compound; space group; case; functional; remark; result
Sr₂OI₂; Ibam; -; PBE+D3; -; computed band gap 3.3 eV
BiSbSTe₂; R3m; -; PBE+D3(BJ); -; "lattice constant a 4.194 Å; lattice constant c 58.19 Å; density 6.948 g/cm³; mean distance to the nearest neighbour 2.945 Å; mean spacing of the layers 9.698 Å"
MoWTa₂S₈; Pmm2; neutral Ta vacancy (site 2 of 2), supercell of 24 atoms; PBE+D3(BJ); -; density of states within about 0.4 eV of the Fermi level 0.532 states/eV per atom
Sc₃B₂Al₃N₈; Pm; -; DFT-LDA; -; hole mass (harmonic mean over directions) 1.440 m_e
Hg₃CdMg₂S₆; Cm; -; r2SCAN meta-GGA; -; mean electron mass 0.12 m_e
Mo₂CSi(100); Pmn2₁; 7.5 Å thick film; DFT-LDA; doubtful: it includes the strain energy of another functional's geometry; surface energy 3.1 J/m2
Bi₂ScSbTe₆; -; Cd replacing Bi (site 2 of 2) in a sheet, 1 in every 4 substituted; DFT (PBEsol); doubtful; work function 5.1 eV
alpha-TiCl₃; -; Cd replacing Ti, 25% Cd doping; PBE+D3(BJ); -; "net spin moment of the cell 1.997 μB; largest spin moment on one atom 0.741 μB"
α-AlNaO₂(112̄0); -; 5.7 Å thick film; DFT (PBEsol); -; surface energy 1.4 J/m2
SnSrP(100); P4/nmm; 10.8 Å thick film; DFT-LDA; -; work function 3.4 eV
AlGaInAs₃; -; (010) surface slab, ~10 Å thick ({100} of the parent tetragonal lattice), outermost As replaced by P; HSE06@PBE; -; ionization energy 5.5 eV
WZrSi2; -; (010) film, about 10 Å thick (on the ordered crystal's own axes); DFT (PBE); -; density of states within about 0.2 eV of the Fermi level 0.688 states/eV per atom